DFT results

SevenNet-0 (machine-learned potential) gives BiSn2SbSe5 in Cm a volume of 30.0 Å³ per atom.